| compound | symmetry | method | remark | −ΔE$_{rxn}$ with H2O(s) [eV per molecule] |
|---|---|---|---|---|
| Al$_2$Zr$_3$O | No. 213 | r²SCAN | the crystal is unstable | 3.97 |
| alpha-barium dichromate | - | r²SCAN+U | - | 0.00 |